- Ba4 H1 I1 N2 in R-3m, no. 166: PBE0+SOC (remark: without LO-TO splitting) ω_max(Γ) 716 1/cm
- Li1 Na1 S1 in P4/nmm, no. 129: PBEsol+D3(BJ) computed smallest direct gap 3.369 eV
- AlGa2P2Sb in Cm, -1% biaxial strain in the (100) plane: GW (G₀W₀@HSE06) computed bandgap energy 1.59 eV
- Au2 Cu1 Sb1 Se4 in I-42m, no. 121, pressurized to 1.5 GPa: TM computed bandgap energy 0.00 eV